the gas-phase reaction SeCl(NEt2) → SeCl + NEt2 by PBE0-D3(BJ) (remark: not checked against measurements) => enthalpy of bond dissociation at 298 K 222.3 kJ/mol, ΔS of reaction at T = 298 K and p = 1 bar 172 J/(mol K)